DFT results

[B3LYP-D4/C-PCM] fourth transition state in the aqueous cleavage of the Si-O bond of SiF3-OSi(OH)2F (a cluster model of SiO2) by H3PO4, 3 further explicit waters, etchant at 1 mol/L, associative path; at this point: Si-O breaks and H transfer: Si–O(leaving group) distance = 2.567 angstrom, absolute value of the imaginary frequency = 348 cm⁻¹